Calculated properties

Task: estimate the ωB97M-V//r2SCAN+rVV10 result for the reaction Zr* + 4 F* + 4 CH3OH(g) → Zr(OCH3)4(g) + 4 HF(g) at the added Zr atom (originally bonded to 6 F) on β-phase ZrF4(100) with a single added ZrF4 unit (1.54 nm² surface cell) (remark: r2SCAN+rVV10 missed its lab check on which materials etch).
Answer: overall reaction energy per atom removed 3.89 eV

Task: estimate the rev-vdW-DF2 result for an ordered monolayer of the thiol C11H22S (R-SH → RS* + H*, R = undec-10-enyl, H* on a surface anion) on clean rutile TiO2 (110) surface (grafting density 2.61 molecules/nm², 1 per simulation cell) (remark: not checked against measurements; sensitive to the slab's thickness; protons moved, so the layer isn't quite the equation's product).
Answer: average reaction energy per adsorbate (uncoated surface and gas as reference, negative = favourable) -1.75 eV and area-normalized reaction energy with respect to the uncoated substrate and the vapor (negative values favorable) -4.6 eV/nm²

Q: What does DD-r2SCAN give for vanadium (V, which isn't a vacancy) on Ga's site in beta-Ga2O3 (space group C2/m) (on the Ga site with 6 O neighbours at a mean 2.00 Å, net spin 0 μB at charge +2 and 1 μB at charge +1, in a metastable form at charge +2) (remark: such barriers missed their lab check, and real ones can be far lower)?
A: The electron capture barrier from Marcus theory (initial charge state +2) is 1.66 eV.

Q: What does PBEsol ΔSCF on r2SCAN+rVV10 geometries give for an Al atom (in AlCl2; bonded to 2 Cl, and to 3 Co of the surface) of the adsorbed product of the step AlCl3 → AlCl2* + Cl* on bare Co(0001) (coverage 1.19 per nm²) (remark: not checked against measurements; the product may have lower forms)?
A: The EB(Al 2p3/2) + Φ(adsorbate-free surface) − EB(Al 2p3/2 of Al bonded to 3 Cl in gas-phase AlCl3) is -3.89 eV.

Q: What does DD-r2SCAN give for zinc replacing aluminum adjacent to a nitrogen monovacancy in wurtzite aluminum nitride (N↑ − N↓ equivalent to 0 μB at q = +2 and 1 μB at q = +1) (remark: such values missed their lab check)?
A: The vertical PL energy, conduction band electron captured by the defect at q = +2 is 3.55 eV, the vertical optical ionization energy, electron to the conduction band, initial charge state +1 is 6.00 eV, the vertical optical emission energy, defect to valence band, charge +1 before capture is 0.65 eV and the vertical valence-band-to-defect transition energy, initial charge +2 is 3.10 eV.

Q: What does r2SCAN give for CdS (space group P63mc) (wurtzite structure, in tension along [10-10], other stresses relaxed)?
A: The volume strain εV in tension at ε = 15% is 3.1 %, the volume strain εV in tension at ε = 17.5% is 3.4 %, the volume strain εV in tension at ε = 19.4% is 3.4 %, the volume strain εV in tension at ε = 20% is 3.1 % and the volume strain εV in tension at ε = 20.3% is 3.0 %.

Task: estimate the r2SCAN+rVV10 result for the reaction Si-N + H2 → Si-H + H-N of one molecule with one Si-N bond in amorphous Hf2Si2O5N2 network (before reaction with the molecule nearby, attacked Si[2O, 2N] on a representative 1.69 Å bond, leaving N[3Si] at 120° and 151° to the bond) (remark: a learned potential made the glass).
Answer: Bader charge on the attacked Si atom 3.16 e, q_Bader(leaving N) -2.32 e, Bader charge q of the attacking H from the incoming molecule -0.01 e and Bader charge q(H) of the transferred atom 0.00 e

Task: estimate the r2SCAN with semicore states result for a Zn atom (bonded to 4 O at 1.92 to 2.07 Å) in a-In-Zn-O (cation ratio In:Zn = 1:5) (undefected host, quenched structure no. 3) (remark: such values missed their lab check; a learned potential made the glass).
Answer: C_Q(⁶⁷Zn) 22.7 MHz

Q: What does PBEsol on HSE06 geometries give for a Ge dangling bond (backed by three Ge) (charge -1; 0.2 Å into the Ge from the interface; nearest its centre are Ge at 0.0 Å, Ge at 2.5 Å and Ge at 2.5 Å) in a stack of HfO2 on (001) germanium (remark: atoms' shifts narrowly missed their lab check; one small model of the interface)?
A: The initial-state ΔBE(Ge 2p) due to the defect (avg. of 2 atoms, 4.1 Å from defect center) is -0.24 eV and the O 1s ΔBE due to the defect (initial state, single atom, r = 4.1 Å from the defect centre) is -0.17 eV.

Task: estimate the HSE06 result for Hf on Si's site next to interstitial O in alpha-quartz SiO2 (space group P3221) (charge +2, spin 1, about C1 symmetry, nucleus: O with 1 O at 1.22 Å and 1 Si at 1.90 Å, 1.22 Å from the atom with the most spin).
Answer: ¹⁷O principal hyperfine coupling constant (smallest in magnitude) 21.5 MHz, ¹⁷O A-tensor eigenvalue of intermediate magnitude -61.8 MHz, largest-magnitude principal value of the ¹⁷O hyperfine tensor -95.2 MHz and core-polarization contribution to the ¹⁷O isotropic hyperfine coupling constant 53.1 MHz

Task: estimate the RPBE on r2SCAN geometries result for Fe migration by the interstitial mechanism in HfB2 (space group P6/mmm) (remark: not checked against measurements; a moment differs between the k-meshes; a structure wasn't relaxed in its final electronic state).
Answer: barrier to migration parallel to the (001) plane 1.72 eV, 3D migration barrier 2.16 eV, E_int − E_min, with E_int for the true interstitial and E_min for the lowest-energy form, on a host site 1.15 eV and migration barrier for purely interstitial diffusion, without occupying a host lattice site 0.58 eV

Task: estimate the r2SCAN+rVV10//rev-vdW-DF2 result for the reaction Co(EtCp)2* → Co(EtCp)* + (EtCp)* on Si-terminated CoSi2(111) precovered with 5.4 Cl per nm² (surface cell area 1.49 nm²) (remark: the same calculation in rev-vdW-DF2 missed its lab check on clean surfaces' barriers; includes a transfer of charge that depends on the cell, and is probably overstated; the saddle has no imaginary mode on a rigid slab; DFT didn't follow the whole path; the saddle is mainly another motion than the bond's breaking).
Answer: forward activation barrier from the adsorbed reactant 2.05 eV

Task: estimate the HSE06 result for Ga on As's site next to Si on As's site in zinc-blende GaAs (space group F-43m) (charge 0, spin 1/2, about C1 symmetry, nucleus: Ga with 3 As at 2.43 to 2.47 Å and 1 Ga at 2.52 Å, 2.52 Å from the atom with the most spin) (remark: sensitive to the k-mesh; the isotropic part lacks core polarization).
Answer: A_iso(⁶⁹Ga) 183 MHz and axial hyperfine coupling constant b of ⁶⁹Ga (with A∥ = a + 2b) 51.9 MHz

Q: What does LDA give for Pca2₁ HfO2:C (3.12% anion-site substitution, 3.12% of O sites vacant for charge compensation) (at zero stress, Hf32C2O60 supercell without domain walls, tensor axes: 1 long axis, 3 along P (P = 0 in fluorite)) (remark: not checked against measurements)?
A: The elastic constant C11 is 419 GPa, the elastic constant C22 is 398 GPa, the elastic constant C33 is 391 GPa, the elastic constant C23 is 139 GPa, the elastic constant C13 is 137 GPa and the elastic constant C12 is 172 GPa.

Task: estimate the B2GP-PLYP-D3(BJ)//ωB97X-D3(BJ) result for the gas-phase dissociative electron attachment e⁻ + Sn(hmds)(OH) → Sn(hmds) + OH⁻ (hmds: bis(trimethylsilyl)amido) (remark: not checked against measurements).
Answer: thermodynamic threshold (T = 0 K) 2.26 eV

Task: estimate the r2SCAN+rVV10 result for 1L-SnTe in the SnS-type phase (at -1% biaxial strain, in a form that is relaxed from a start with the two planes slid opposite ways, and the metals close together between the chalcogens, on the polar form's lattice) (remark: not checked against measurements).
Answer: E − E_polar 144.48 meV per 4-atom cell

Task: estimate the rev-vdW-DF2 on r2SCAN+rVV10 geometries result for one F atom on free-standing graphene with a single C vacancy whose 3 rim atoms are replaced by N (remark: r2SCAN+rVV10 missed the one such barrier measured; the atom probably desorbs more easily than it passes; partly strain, at r2SCAN+rVV10's lattice constant).
Answer: energy barrier for passing through the sheet from the landing site 3.86 eV and activation energy for passage through the sheet from the lowest-energy site 3.86 eV

Q: What does HSE06 give for an O atom (bonded to 1 Si at 1.65 Å, 1 Hf at 2.12 Å and 1 Zr at 2.43 Å; 4.7 Å from the defect's centre; 0.8 Å into the amorphous SiO2 from the SiO2/Hf0.5Zr0.5O2 interface nearest the channel's lower face) at interstitial H (charge +1; 1.2 Å into the amorphous SiO2 from the SiO2/Hf0.5Zr0.5O2 interface nearest the channel's lower face) in a stack of Hf0.5Zr0.5O2/SiO2 on Si(001) (remark: one small model of the interface)?
A: The q_IAO(O) in the ground state is -0.88 e.

Q: What does LAK on r2SCAN geometries give for an O atom (bonded to 3 In; to 4 In without the defect; 3.39 Å from the defect) at an O vacancy (charge +2; the missing O was bonded to 3 In and 1 Zn; nearest metals Zn at 1.3 Å, In at 2.3 Å, In at 2.4 Å, In at 2.9 Å and Zn at 3.2 Å) in a-In-Zn-O (cation ratio In:Zn = 5:1) (remark: such values missed their lab check; a learned potential made the glass; includes a lasting rearrangement of the glass)?
A: The ¹⁷O QCC (C_Q) is 2.88 MHz.

Q: What does HSE06 give for V_O with added N near the a-HfO2/a-SiO2 interface (model 2) (in the amorphous HfO2, 1.0 Å away from interface 1) (remark: one site in one model; includes a wider rearrangement of the stack; an unsure charge correction; this method missed its lab check)?
A: The trap energy ET − EV for the +5/+4 transition, with respect to the a-HfO2 valence band is 1.35 eV, the trap energy ET − EV for the +4/+2 transition, with respect to the a-HfO2 valence band is 1.98 eV and the trap energy ET − EV for the +4/0 transition, with respect to the a-HfO2 valence band is 1.98 eV.

Q: What does PBEsol ΔSCF on HSE06 geometries give for an O atom (bonded to 1 H at 0.97 Å and 3 Zr at 2.16 to 2.37 Å; bonded to the added H; 4.5 Å into the amorphous ZrO2 from the interface) at interstitial H (charge +1; 4.6 Å into the amorphous ZrO2 from the interface) in a stack of amorphous SiO2 capped with amorphous ZrO2 (remark: atoms' shifts narrowly missed their lab check; one small model of the interface)?
A: The O 1s core-level shift relative to the same atom in the defect-free structure is 2.19 eV, the O 1s chemical shift due to initial-state effects, relative to the same atom in the defect-free system is 1.41 eV and the final-state contribution to the O 1s core-level shift relative to the same atom without the defect is 0.78 eV.

Q: What does RPBE on r2SCAN+rVV10 geometries give for a shorted capacitor of polar (Pca21) Hf0.5Zr0.5O2 (111) between Pt(111) electrodes (6 cation planes thick, ordered alloy, fcc Pt strained to fit the film, abrupt single-domain model, polarization counted from cubic fluorite, with 1/2 O added for each outermost cation at its top interface) (remark: not checked against measurements; an electrode reconstructed)?
A: The ferroelectric modulation of the two-interface mean electron barrier (P↑ minus P↓) is 0.28 eV and the net energy change on reversing the polarization from down to up is -0.54 J m⁻².

Q: What does r2SCAN give for an O atom (bonded to 2 In and 1 Zn; 3.79 Å from the defect) at interstitial H (charge +1; as a hydroxyl; nearest metals In at 2.6 Å, Ga at 2.7 Å, In at 2.7 Å, In at 3.3 Å and In at 3.4 Å) in amorphous In-Ga-Zn-O (In:Ga:Zn = 10:1:1) (remark: not checked against measurements; a learned potential made the glass; includes a lasting rearrangement of the glass; without the cell's charged background, about 0.2 eV higher per unit of positive charge; with the core hole its sign may differ)?
A: The O 1s binding energy shift in the initial-state approximation, relative to the O mean in the pristine film is -0.65 eV and the ΔEB(O 1s, initial state) with respect to the same site in the defect-free cell is 0.01 eV.

Task: estimate the r2SCAN result for cadmium replacing gallium adjacent to cadmium replacing gallium in zinc-blende gallium phosphide (space group F-43m) (lowest formation energy configuration for each q) (remark: the pair may not be bound; not checked against measurements).
Answer: ε(−2/−1) − Ev 0.48 eV, d(ET − EV)/dp, -1/-2 level 5 meV/GPa and pressure coefficient of the energy separation from the (-1/-2) level up to the CBM -24 meV/GPa